When Rb2KYF6 (Fm-3m) is calculated with TPSS, the electron band mass is 0.55 m0.
When Al₃As₅Ga₄P₂ (Imm2) is calculated with PBEsol, the electron band mass is 0.13 m0.
We ran optB88-vdW on GeBrF3 (Cmc21) (at 3 GPa) and found that its electron band mass is 0.50 m0.
When lanthanum orthotantalate (Cmc2₁) (+0.75% shear strain between [001] and [100]) is calculated with r²SCAN, the electron band mass is 1.52 m0.
We ran r2SCAN+rVV10 on C₁₀H₁₀O₂S₂ (C2/c) (+1.5% biaxial strain in the (010) plane) and found that its electron band mass is 2.33 m0.
We ran OFR2 on C₃H₃BrO₂ (Cmc2₁) (at 2 GPa) and found that its electron band mass is 3.37 m0.
When BiO₆Pb₂Sc (Fm-3m) is calculated with LAK, the electron band mass is 0.46 m0.
We ran r²SCAN on CdHfN₂ (I4₁/amd) and found that its electron band mass is 0.23 m0.
We ran HLE17 on barium indium oxide (Ima2) (+1% biaxial strain in the (001) plane) and found that its electron band mass is 0.30 m0.
We ran PBEsol+D3(BJ) on Mg₆Pb₂SSe₄Te₃ (Fmm2) (-3% biaxial strain in the (001) plane) and found that its electron band mass is 0.39 m0.
We ran r²SCAN on C₆CoCu₃N₆ (P-31m) and found that its electron band mass is 2.15 m0.
When CuCaAlSe3 (Cm) is calculated with PBEsol, the electron band mass is 0.18 m0.
We ran HSE06 on MoO₅Sr₂ (I4mm) and found that its electron band mass is 6.06 m0.
We ran PBEsol on Cd₄SSe₃ (Amm2) and found that its electron band mass is 0.06 m0.
When B₂GeMgO₆ (R-3) is calculated with TPSS (remark: doubtful), the electron band mass is 1.07 m0.
We ran HSE06 on indium orthophosphate (P6₂22) and found that its electron band mass is 0.50 m0.
We ran PBEsol on BaMg₄O₆Sr (C2/m) and found that its electron band mass is 0.77 m0.
We ran r²SCAN on SrPbW2O8 (I-4) and found that its electron band mass is 1.46 m0.
When C₁₄H₁₄Cl₂CdN₂O (P-1) is calculated with r2SCAN+D3(BJ) (remark: doubtful), the electron band mass is 3.48 m0.
When AsB₄PSb₂ (Amm2) is calculated with PBEsol, the electron band mass is 0.31 m0.
When B₃N₄Sc (Amm2) is calculated with r²SCAN, the electron band mass is 0.82 m0.
When MgSeTe₃Zn₃ (P3m1) is calculated with r²SCAN, the electron band mass is 0.16 m0.
When In3AlP3As (P3m1) (-2.25% biaxial strain in the (0001) plane) is calculated with HSE06, the electron band mass is 0.11 m0.
We ran WC on SrMg3PbN4 (Cm) (remark: doubtful: the gap is so narrow that the bands may be inverted) and found that its electron band mass is 0.08 m0.